compound	space group	method	theoretical E<sub>gap</sub> [eV]
K<sub>2</sub>Mn(SO<sub>4</sub>)F<sub>3</sub>	P2<sub>1</sub>/c, No. 14	HSE06	3.53